First-principles data

GGA-PBEsol run on Pt₅Cr [P4/mmm] finished: density ρ = 19.79 g/cm3, mean distance to the closest neighbouring atom = 2.655 Å, a = 2.708 Å, c lattice constant = 11.75 Å, average nearest-neighbor distance at the 12-coordinate Pt site = 2.749 Å
r²SCAN run on RuFeHfSr₃O₉ [P3m1] finished: density ρ = 6.770 g/cm3
HSE run on CdMgSe₂ [P-4m2] finished: density ρ = 4.431 g/cm3, mean distance to the closest neighbouring atom = 2.607 Å, a = 4.284 Å, c lattice constant = 12.03 Å, average nearest-neighbor distance at the 4-coordinate Se site = 2.618 Å
GGA-PBEsol run on InAuMg₂S₄ [Pmm2] finished: density ρ = 4.341 g/cm3, mean distance to the closest neighbouring atom = 2.403 Å